Calculated properties

compound, space group, case, functional, remark, E_surf [J m-2], expt.
zincblende gallium(III) antimonide(1 1 0) slab, F4̄3m, 8.6 Å thin film, PBEsol, -, 0.56, -
Co1 Ni1 Si2(0 1 0) slab, Pmc2₁, 5.8 Å thin film, PET-OMat-S (machine-learned potential), -, 2.89, -
Ge1 Mo1 Si5 W2(0 1 0) slab, Fmm2, 20.4 Å thin film, LDA, -, 2.67, -
cesium hexaiodozirconate (Cs₂ZrI₆), Fm3̄m, "(1 1 1) surface plane, 13.3 Å thin film", SCAN, doubtful: it includes the strain energy of another functional's geometry, 0.07, -
wurtzite indium monophosphide(101̄0) slab, -, 10.8 Å thin film, r2SCAN+SOC, doubtful: it includes the strain energy of another functional's geometry, 0.63, "InP (F-43m): surface energy = 0.86 J/m² (single crystal, (110) face, indentation bend fracture)"
K2ClI, R-3m, "(11-20) surface, 11.4 Å film", LDA, -, 0.28, -
c-boron nitride(1 1 0) slab, -, 16.6 Å thin film, non-SCC DFTB+LJ (tight binding), -, 1.74, -
chalcopyrite CGSe(1 1 0) slab, -, 4.0 Å thin film, PBEsol, -, 0.36, -
Al3 As1 P1 Sb1(112̄0) slab, P3m1, 4.1 Å thin film, MACE-MPA-0 (machine-learned potential), -, 0.51, -
CdHg2ZnS4, Cm, "(010) surface, 8.2 Å film", PBE, -, 0.22, -
Al4 Cu1 Pt1(1 0 0) slab, I422, 12.3 Å thin film, PET-OMat-S (machine-learned potential), -, 1.24, -
β-elemental tin(1 1 0) slab, -, 4.1 Å thin film, LDA, doubtful: it includes the strain energy of another functional's geometry, 0.63, Sn (I41/amd): mean surface energy = 0.68 J/m² (solid at melting point)
fluorite-type cobalt disilicide(1 1 1) slab, Fm3̄m, 15.3 Å thin film, vdW-DF-cx, doubtful: it includes the strain energy of another functional's geometry, 1.83, -
C2 Ni1 Y1(0 1 0) slab, Amm2, 4.5 Å thin film, LDA, doubtful: it includes the strain energy of another functional's geometry, 2.50, -
wurtzite AlN, P63mc, "(10-10) surface, 16.2 Å film", LDA, doubtful: it includes the strain energy of another functional's geometry, 2.44, -
Ta1 W2(0 0 1) slab, Fmmm, 13.5 Å thin film, r2SCAN, doubtful: it includes the strain energy of another functional's geometry, 3.49, -